First-principles data

According to the Bethe-Salpeter equation (on r2SCAN's bands), YInSiO₅ [No. 15] (gap: G0W0) has a Bethe-Salpeter binding energy Eb of the first singlet exciton of 0.454 eV, a splitting between the lowest singlet and the lowest bright exciton of 0.000 meV, an offset above S1 of the lowest singlet exciton that is not optically dark of 0.000 meV, a total oscillator strength f_tot of the first bright exciton of 0.27 per nm³, an oscillator strength of the first bright exciton along its strongest polarization direction of 0.8 per nm³ and an exciton singlet–triplet splitting of 183.0 meV. According to the Bethe-Salpeter equation (on r2SCAN's bands), ZnC₂H₅Cl [No. 31] has a Bethe-Salpeter binding energy Eb of the first singlet exciton of 0.792 eV, a splitting between the lowest singlet and the lowest bright exciton of 0.000 meV, an offset above S1 of the lowest singlet exciton that is not optically dark of 0.000 meV, a total oscillator strength f_tot of the first bright exciton of 1.45 per nm³, an oscillator strength of the first bright exciton along its strongest polarization direction of 4.4 per nm³ and an exciton singlet–triplet splitting of 890.1 meV.